Simulation summary

| crystal | system | theory | remark | result |
|---|---|---|---|---|
| NbSi2(10-12) surface reaction Si3H8* → SiH3SiH2SiH2* + H* (Si-terminated slab, 13.7 at./nm² of preadsorbed Si) | lateral cell area: 1.53 nm² | RPBE//rev-vdW-DF2 | not checked against measurements; the layer has a lower arrangement that the search missed | energy of reaction with all species adsorbed separately -0.92 eV |
| ALD surface step H2* + Cl* → HCl* + H* on Mo(321) with 7.2 nm⁻² of preadsorbed Cl | lateral cell area: 1.11 nm² | rev-vdW-DF2 | not checked against measurements | energy of reaction with all species adsorbed separately 1.08 eV |
| α-cristobalite SiO2(101) surface with 4.9 single silanol groups/nm² | reaction O-AlMe(OiPr)* + NH3 → O-AlMe(NH2)* + iPrOH (co-reactant's ligand exchange; following O-H* + AlMe2(OiPr) → O-AlMe(OiPr)* + CH4; the grafted Al is bonded to one O and one OH of the surface), lateral cell size 1.63 nm² | rev-vdW-DF2//r2SCAN+rVV10 | not checked against measurements | energy of reaction ΔE_r at the most favourable site studied (reactants and products both separated) 0.77 eV; net energy change for adsorption plus surface reaction, starting from separated reactants and excluding product desorption -0.17 eV |
| reaction Si2H6* → 2 SiH3* on Si-terminated tetragonal MoSi2(112) precovered with 1.8 C6H6 per nm² | lateral cell area: 1.65 nm² | rev-vdW-DF2 | not checked against measurements; an adsorbed state may be short-lived | energy of reaction with all species adsorbed separately -0.79 eV |
| rearrangement of Hf(NH)Br4* into Hf(HBr)NBr3* on the Hf/N termination of HfN(100) | - | r2SCAN+rVV10//rev-vdW-DF2 | this method puts whole depositions too far uphill | energy of reaction with all species adsorbed separately 2.39 eV |
| the reaction cyclo[C(CH3)CH(O)CHCHCH]* + O* → cyclo[C(CH3)CH(O)CHCCH]* + OH* on Ir(100) | - | r2SCAN+rVV10//rev-vdW-DF2 | not checked against measurements | energy of reaction with all species adsorbed separately 0.19 eV |
| a-GeO2 | reaction Ge-O + NH3 → Ge-NH2 + H-O of one molecule with one Ge-O bond, average of 3 typical bonds | r2SCAN+rVV10 | this method missed its lab check on reaction energies; a learned potential made the glass; at some sites the attacked bond doesn't fully break; at some sites it includes a lasting rearrangement of the glass | reaction energy ΔE referenced to the isolated molecule and the bare glass, negative if favorable 0.02 eV |
| the reaction cyclo[C(CH2CH3)(SiI3)CHCHCHCH]* → cyclo[C(CH2CH3)(SiI2)CHCHCHCH]* + I* on Ni/Si-terminated NiSi(010) (axes b < a < c) | - | optB88-vdW//rev-vdW-DF2 | not checked against measurements | energy of reaction with all species adsorbed separately -1.82 eV |
| NiCl2 (10-14) surface | ligand transfer Cl* + Sn(acac)2 → acac* + SnCl(acac), which hands acac to a top Ni atom (originally bonded to 5 Cl), A = 1.44 nm² per surface cell | HSE06-D3(BJ)//r2SCAN+rVV10 | not checked against measurements | ΔE_rxn (separated reactants → separated products) -0.29 eV |
| anatase TiO2(101), fluorinated, with 5.2 terminal F and 5.2 bridging F nm⁻² | etch step *TiF + *O + HF(g) + H2O(g) → *TiF-F + *O-H + H2O(g), where F is shared with Ti (HF splitting its H-F bond over TiF and O, with H2O as the proton's relay), at a site with one Ti that starts bonded to O at 1.86, O at 1.93, O at 1.93, O at 1.96, O at 2.00 and F at 1.98 Å, 1.16 nm² cell | r2SCAN+rVV10 | not checked against measurements; an adsorbed atom ends beneath the surface | energy of reaction for the most favourable site examined, with reactants and products at infinite separation 0.29 eV |
| CH3CHCHC(CH3)O(ads) → CH3CCHC(CH3)O(ads) + H(ads) on Al-terminated NiAl(100) | - | RPBE//rev-vdW-DF2 | not checked against measurements | energy of reaction with all species adsorbed separately 0.07 eV |
| the reaction Ru(cyclo[C(CH2CH2)CHCHCHCH])* → Ru* + cyclo[C(CH2CH2)CHCHCHCH]* on Al/Ru-terminated RuAl(110) | - | r2SCAN+rVV10//rev-vdW-DF2 | this method puts whole depositions too far uphill; the slab's lower magnetic state isn't used | energy of reaction with all species adsorbed separately 0.75 eV |
| the reaction Ti(CH3CH(CH2)O)(CH3CH(CH3)O)* → Ti(CH3CH(CH3)O)* + CH3CH(CH2)O* on Si/Ti-terminated Ti5Si3(0001) | - | rev-vdW-DF2 | this method puts whole depositions too far uphill; the program warned about an electronic state | energy of reaction with all species adsorbed separately 0.44 eV |
| the reaction Mo(NH2)Cp2* + H* → Mo(NH2)(Cp)* + CpH* on Mo/N-terminated β-Mo2N(001) | - | rev-vdW-DF2 | this method puts whole depositions too far uphill; an adsorbate's ring lies on the surface, and has nearly left its metal | energy of reaction with all species adsorbed separately -0.82 eV |
| clean AlN(0001) (2×2) Al-adatom surface | reaction Si2H6(g) → SiH3* + SiH3* (dissociative adsorption; SiH3 goes to the Al adatom and SiH3 to the Al rest atom) at an adatom and the nearest rest atom (bare Al and bare Al), lateral cell size 1.00 nm² | RPBE//r2SCAN+rVV10 | not checked against measurements; one fragment hasn't reached its own site; other bonds change too; the product isn't quite the equation's | E_rxn of the product vs. separated reactants -1.13 eV |
| a-MgSiO3 | reaction Mg-O + HCl → Mg-Cl + H-O of one molecule with one Mg-O bond, for cleavage of one typical Mg–O bond of length 2.1 Å, Mg center bound to 5 O, departing O bound to 1 Si and 3 Mg, angles at O of 89°, 94° and 141° to the bond | r2SCAN on r2SCAN+rVV10 geometries | the same calculation in r2SCAN+rVV10 missed its lab check on reaction energies; a learned potential made the glass; other bonds change too; the search is unsure in glasses with a metal; the molecule falls apart with no barrier; includes a settling of the glass itself | reaction energy ΔE referenced to the isolated molecule and the bare glass, negative if favorable 0.22 eV |
| a-SnO2 | reaction Sn-O + HCl → Sn-Cl + H-O of one molecule with one Sn-O bond, for one representative 2.22 Å Sn–O bond, attacked Sn coordinated by 7 O, leaving O by 3 Sn, at 113° and 139° to the breaking bond | r2SCAN on r2SCAN+rVV10 geometries | the same calculation in r2SCAN+rVV10 missed its lab check on reaction energies; a learned potential made the glass; other bonds change too; the search is unsure in glasses with a metal; the molecule falls apart with no barrier; the attacked bond doesn't fully break | reaction energy ΔE referenced to the isolated molecule and the bare glass, negative if favorable 2.53 eV |
| reaction Ru(PF3)2* → Ru(PF3)* + PF3* on Ru/Si-terminated CsCl-type RuSi(110) precovered with 6.2 P per nm² | lateral cell area: 0.97 nm² | r2SCAN+rVV10//rev-vdW-DF2 | this method puts whole depositions too far uphill; the surface itself rearranges; the layer rearranges into a higher form than its reference, and a lower one may exist | energy of reaction with all species adsorbed separately 0.25 eV |
| OH-covered a-InGaZnO4 with 6.9 OH sites per nm² | reaction O-H* + ZrCl4 → O-ZrCl3* + HCl (first ligand exchange), lateral cell size 1.16 nm² | r2SCAN+rVV10 | not checked against measurements; one patch of a glass that a learned potential made | energy of reaction ΔE_r at the most favourable site studied (reactants and products both separated) -1.39 eV |
| the reaction SiBr3CH3* → SiBr2CH3* + Br* on Si-terminated HfSi(210) (axes b < c < a) | - | r2SCAN+rVV10//rev-vdW-DF2 | not checked against measurements | energy of reaction with all species adsorbed separately -2.04 eV |
| a-Ta2O5 | reaction Ta-O + H2S → Ta-SH + H-O of one molecule with one Ta-O bond, lowest among the bonds of this kind examined | r2SCAN+rVV10 | this method missed its lab check on reaction energies; a learned potential made the glass; the search is unsure in glasses with a metal; the attacked bond doesn't fully break | reaction energy ΔE referenced to the isolated molecule and the bare glass, negative if favorable -0.15 eV |
| H-terminated Si(100)-(2×1), one H per dimer atom | etch step (*Si)SiH3 + *Si-H → *Si-*Si + SiH4(g), where the two that stay were already bonded before the step (SiH4 leaving, with a neighbour's H; once the site has reacted with 2 H2), A = 1.18 nm² per surface cell | rev-vdW-DF2//r2SCAN+rVV10 | not checked against measurements; the atom is taken from another neighbour than the equation's | reaction energy to separated products at the most favorable site found 1.40 eV |
| cleavage of CH2C(CH)NH2* into CH2C(CH)NH* and H* on the Al/Cu-terminated (101) surface of θ-phase CuAl2 | - | RPBE//rev-vdW-DF2 | not checked against measurements; the surface itself rearranges; a pose that displaces a surface atom is lower | energy of reaction with all species adsorbed separately 0.24 eV |
| Br loss from SiBr2N(CH3)2* to give SiBrN(CH3)2* and Br* on Si-terminated C49-TiSi2(021) (a axis shortest, b axis longest) | - | RPBE//rev-vdW-DF2 | not checked against measurements | energy of reaction with all species adsorbed separately -0.69 eV |
| decomposition of surface-bound HCOOH to surface-bound COOH and H on Ru(0001) with 5.9 coadsorbed O atoms per nm² | lateral cell area: 1.02 nm² | rev-vdW-DF2 | not checked against measurements | energy of reaction with all species adsorbed separately -0.05 eV |
| InN(0001) surface with hydrogen adatoms | reaction In(CH3)3(g) + H* → In(CH3)2* + CH4(g) (exchange with a surface group; the molecule's C atom bonds to the surface group's H atom, and the rest of the molecule stays on the surface) at a surface In atom, H coverage of 3/4 monolayer, surface supercell of 1.30 nm² | HSE06-D3(BJ)//r2SCAN+rVV10 | not checked against measurements; a carrier lies partly on the slab's underside; its electronic state is in doubt; other bonds change too; the product isn't quite the equation's | ΔE_rxn from the separated reactants to the separated products -1.70 eV; E_rxn with the gaseous product still adsorbed, relative to the separated reactants -1.92 eV; energy required to desorb the gaseous product 0.22 eV |
| CH3CH2CH2CH2* → CH3CH2CH2CH* + H* elementary reaction on Si-terminated ZrSi2 ((021) facet, axes c < a < b) | - | optB88-vdW//rev-vdW-DF2 | not checked against measurements | energy of reaction with all species adsorbed separately 0.34 eV |
| the reaction CH3CH2CH2CH2* → CH3CH2CH2CH* + H* on Al-terminated Ni2Al3(10-11) | - | r2SCAN+rVV10//rev-vdW-DF2 | not checked against measurements | energy of reaction with all species adsorbed separately 0.02 eV |
| the reaction Si2H6* → SiH3SiH2* + H* on Rh(111) precovered with 1.3 hfac per nm² | 1.57 nm² cell, hfac: hexafluoroacetylacetonate | rev-vdW-DF2 | not checked against measurements; it may split as it lands | energy of reaction with all species adsorbed separately -3.04 eV |
| otherwise clean Ge(001)-2×1 | reaction CH2* → CH* + H* (decomposition of an adsorbed fragment; the group's H moves to a surface Ge atom that is two bonds from its site) bridging the two atoms of one dimer (Ge and Ge), 2.56 nm² cell | r2SCAN+rVV10 | not checked against measurements; other bonds change too; the initial surface has a lower form; the surface rearranged as it relaxed | reaction energy, E(products) − E(reactants) 1.27 eV |
| reaction [CH3][N]1[SiH]2[N]([CH3])[C]12[CH3]* → cyclo[C(CH3)N(CH3)SiHN(CH3)]* on Co(0001) | - | rev-vdW-DF2 | not checked against measurements | energy of reaction with all species adsorbed separately 0.26 eV |
| a-Al2SiO5 | reaction Al-O + HBr → Al-Br + H-O of one molecule with one Al-O bond, one site picked for a low TS, d(Al–O) = 2.09 Å, CN(attacked Al) = 5 O, CN(leaving O) = 1 Si + 2 Al, angles to the bond at O = 92°, 132° | rev-vdW-DF2 on r2SCAN+rVV10 geometries | the same calculation in r2SCAN+rVV10 missed its lab check on reaction energies; a learned potential made the glass; the search is unsure in glasses with a metal | reaction energy ΔE referenced to the isolated molecule and the bare glass, negative if favorable -0.10 eV |